Simulation summary

Within r2SCAN meta-GGA, TaCu3(211) surface in Fm-3m is found to have an E_vac − EF of 4.5 eV. Within r2SCAN meta-GGA, the (112) surface of HfCo2B2 in I4/mmm (no spin) is found to have an E_vac − EF of 4.7 eV. Within r2SCAN meta-GGA, MgRhGe2(170) surface in Cmcm is found to have an E_vac − EF of 4.0 eV. SrPdIn3(010) surface in Pnma was studied in r2SCAN meta-GGA, where its E_vac − EF equals 3.6 eV. PrMn2Si2(105) surface in I4/mmm was studied in r2SCAN meta-GGA, where its E_vac − EF equals 3.6 eV. Within r2SCAN meta-GGA, Mn12Fe17(010) surface in Fmm2 is found to have an E_vac − EF of 4.2 eV. The (103) surface of RbIn4 in I4/mmm was studied in r2SCAN meta-GGA, where its E_vac − EF equals 3.6 eV. Within r2SCAN meta-GGA, the (021) surface of Ca2Pd4Ge3 in Cmce is found to have an E_vac − EF of 3.3 eV.